First-principles data

Crystal & Space group & Case & Method & Remark & Result \\
\hline
the gas-phase ion-pair formation e⁻ + HI → I⁺ + H⁻ + e⁻ & - & - & CCSD(T)//ωB97X-D3(BJ) & not checked against measurements & thermodynamic threshold energy at 0 K 12.50 eV \\
h-boron nitride & #194 & Pb$_{\mathrm{B}}$, chemical potentials referenced to the elemental phases & HSE06 & not checked against measurements & defect formation energy at mid-gap 8.80 eV; ground-state defect charge for E$_{F}$ − E$_{V}$ = E$_{g}$/2 -1 e; energy of formation for net charge +1 with the electron chemical potential at the VBM 8.08 eV; energy of formation for net charge 0 with the electron chemical potential at the VBM 9.43 eV; energy of formation for net charge -1 with the electron chemical potential at the VBM 11.56 eV \\
amorphous InGaZnO$_{4}$ & - & O atom (bonded to 1 In and 2 Ga; 3.97 Å from the defect) at interstitial H (charge -1; as H on metal; nearest metals Zn at 1.7 Å, In at 1.9 Å, Zn at 2.6 Å, Zn at 3.4 Å and Ga at 3.4 Å) & HSE06 on r²SCAN geometries & such values missed their lab check; a learned potential made the glass; usually not the lowest form at this charge & ¹⁷O NMR quadrupolar coupling parameter C_Q 5.97 MHz \\
2×1-reconstructed Si(100) slab with both atoms of every dimer singly F-terminated & - & C atom (bonded to H and 2 C; one of 3 alike) of intact adsorbed pyridine, adsorbed at an areal density of 0.85/nm² & r²SCAN on r²SCAN+rVV10 geometries & at best metastable, as a reacted form is lower; less sure, as electrons probably drifted into a level that the hole pulls down & final-state Bader charge of C, including the core-hole charge -1.23 e; adsorbate Bader electron gain in the core-hole state (overstates charge transfer) 0.29 \\
AgMo$_{6}$Te$_{6}$ & #12 & r²SCAN geometry, b < c < a setting & PBEsol + Boltzmann transport with a constant mean free path & not checked against measurements; without dispersion, so weakly bound layers or chains may lie too far apart & transverse Lorentz-force magnetoresistance Δρ/ρ (mean over three axes, B × MFP = 100 T nm) 0.57 %; transverse Lorentz-force magnetoresistance Δρ/ρ (mean over three axes, B × MFP = 1000 T nm) 27 %; orbital magnetoresistance with field parallel to current (average of three axes, B times mean free path = 100 T nm) 0.34 %; orbital magnetoresistance with field parallel to current (average of three axes, B times mean free path = 1000 T nm) 13 % \\
amorphous Si3N4 with 4.3 F and 4.3 NH per nm² & - & etch step (*N)2SiF2 + COF2(g) → (*N)SiF3 + *N(COF) (COF2 breaking the Si-N back bond; once the site has reacted with 1 HF), at the Si that starts bonded to F at 1.58, F at 1.58, N at 1.72 and N at 1.74 Å, whose 1.72 Å bond breaks, 1.16 nm² cell & r²SCAN+rVV10 & one patch of a glass that a learned potential made; one site of one small amorphous model; the surface is metastable, as it has a lower form & ZPE correction to E$_{a}$ (adsorbed state → TS) -0.01 eV; change in zero-point energy from the separated reactants to the transition state 0.02 eV; ΔZPE for reactant adsorption 0.03 eV \\
clean tungsten (110) surface & - & reaction B2H6 → H* + B2H5* (dissociative adsorption), A = 1.13 nm² per surface cell & rev-vdW-DF2//r²SCAN+rVV10 & not checked against measurements; other bonds change too & reaction energy from separated reactants to product -2.02 eV \\
gaseous SnMe3 & - & - & PBE0-D3(BJ) & - & Sn-C internuclear separation (center-ligand) 2.164 Å; IAO net atomic charge on the central tin atom 0.84 e; Bader partial charge on the Sn centre 1.14 e \\
indium phosphide (InP) & - & Bi$_{\mathrm{In}}$, charge q = 0, n$_{def}$ = 1×10²⁰ cm⁻³ & HSE06 (partly with r²SCAN force constants) + T-matrix and Boltzmann transport & the same calculation in r2SCAN missed its lab check; from a small supercell, whose images affect the defect strongly & average inverse relaxation time for phonon-defect scattering at 0.5 THz (force-constant change ΔK only) 0.25 ns⁻¹; average inverse relaxation time for phonon-defect scattering at 1 THz (force-constant change ΔK only) 6.6 ns⁻¹; average inverse relaxation time for phonon-defect scattering at 1.5 THz (force-constant change ΔK only) 83 ns⁻¹; average inverse relaxation time for phonon-defect scattering at 2 THz (force-constant change ΔK only) 52 ns⁻¹; average inverse relaxation time for phonon-defect scattering at 3 THz (force-constant change ΔK only) 16 ns⁻¹ \\
GeClI → GeI + Cl (gas phase) & - & - & PBE0-D3(BJ)//ωB97X-D3(BJ) & not checked against measurements & energy required to break the bond at T = 0 K 3.94 eV \\
peroxide defect formed by hole self-trapping (charge state +2) in amorphous In-Ga-Zn-O (In:Ga:Zn = 1:3:6) & - & on atoms within a few Å of an O site at the VBM, initial O–Zn bond lengths 1.93, 2.02, 2.03 and 2.13 Å & HSE06 (relaxed in HSE06) & a learned potential made the glass; not checked against measurements, and a related check on crystals missed; one site in one model; includes a lasting rearrangement of the glass; a lower form of another sort isn't counted & effective electron–electron correlation energy U -0.90 eV \\
NH$_{2}$-covered Si-terminated Mo$_{3}$Si(110) & - & in-plane cell area 1.35 nm² & RPBE//rev-vdW-DF2 & not checked against measurements; the surface itself rearranges & adsorbate formation energy averaged over the layer, 11.8 nm⁻², with chemical potentials set by NH$_{3}$(g) and H$_{2}$(g) 0.17 eV; adsorbate formation energy averaged over the layer, 14.8 nm⁻², with chemical potentials set by NH$_{3}$(g) and H$_{2}$(g) 0.46 eV \\
amorphous Ga$_{2}$O$_{3}$ & - & O vacancy (charge +1; the missing O was bonded to 3 Ga; nearest metals Ga at 1.8 Å, Ga at 1.8 Å, Ga at 1.9 Å, Ga at 3.4 Å and Ga at 3.5 Å) & HSE06 & not checked against measurements; a learned potential made the glass & energy with respect to the mean of the two adjacent charge states (positive means this state is never stable) 0.46 eV \\
amorphous ZrO$_{2}$ capacitor with TiN(001) electrodes & - & N atom (bonded to 6 Ti at 2.11 to 2.13 Å; 4.2 Å into the electrode from the electrode's outer plane) in a stack & LAK ΔSCF on r²SCAN geometries & atoms' shifts narrowly missed their lab check; one small model of the interface; the stack has a lower, rebuilt form & N 1s binding energy relative to the Fermi level, calibrated to one measured line 397.11 eV; N 1s core-level shift relative to the mean binding energy inside the electrode 0.02 eV \\
two-atom system of uncharged S and Pd in free space & - & head-on approach along the lowest potential curve found, at the stated c.m. energy & scalar-relativistic MP2 & not checked against measurements & r$_{min}$ at 1 eV 1.636 Å; r$_{min}$ at 3 eV 1.569 Å; r$_{min}$ at 10 eV 1.430 Å; r$_{min}$ at 30 eV 1.240 Å; r$_{min}$ at 100 eV 1.004 Å; r$_{min}$ at 300 eV 0.790 Å \\
Ge/Ti co-substituted Pca2₁ Hf$_{0.5}$Zr$_{0.5}$O$_{2}$ (Ge on 6.25% of cation sites, Ti on 6.25% of cation sites) & - & no applied stress, random alloy modelled by one Hf$_{14}$Zr$_{14}$Ge$_{2}$Ti$_{2}$O$_{64}$ SQS, single-domain, axis convention: 1 the longest axis, 3 parallel to P on the fluorite-referenced branch & PBEsol & not checked against measurements; uncertain, as one strain is very soft & piezoelectric strain coefficient d$_{31}$ -9.6 pm/V; piezoelectric strain coefficient d$_{32}$ -2.4 pm/V; piezoelectric strain coefficient d$_{15}$ -8.2 pm/V; piezoelectric strain coefficient d$_{24}$ 11.6 pm/V \\